{"formula": "Pb grown pseudomorphically on monolayer WSe₂", "xc": "rev-vdW-DF2", "remark": "the same calculation in r2SCAN+rVV10 missed its lab check on wetting; the program warned about an electronic state", "binding energy per atom of the first monolayer against free atoms (positive if bound) [eV]": 2.68}
{"formula": "Pt(111) slab, initially bare, with H surface coverage of 15.0 atoms per square nanometre", "case": "0.80 nm² cell", "xc": "r²SCAN+rVV10", "remark": "a rebuilt layer, which a real surface needn't reach; from a provisional projection; r2SCAN+rVV10's magnetism here may be an artefact", "mean H-Pt ICOHP (added H bonded to 1 Pt) [eV]": -3.88, "mean H-Pt bond order ICOBI (added H bonded to 1 Pt)": 0.65}
{"formula": "non-crystalline In-Si-Zn oxide with In, Si and Zn in a 3:1:2 molar ratio", "xc": "r²SCAN", "remark": "a learned potential made the glass; not checked against measurements; this method's gaps are too narrow, to judge by measurements on In-Ga-Zn oxides; larger cells give narrower gaps", "calculated gap with tail states [eV]": 1.42}
{"formula": "Ru(0001) surface with a 1/4 ML p(2×2) oxygen adlayer in hcp hollow sites", "case": "Si atom (bonded to N and 3 C) of intact adsorbed SiMe3(NMe2), coverage 0.99 per nm²", "xc": "r²SCAN on r²SCAN+rVV10 geometries", "Bader charge of Si (ground state) [e]": 2.84}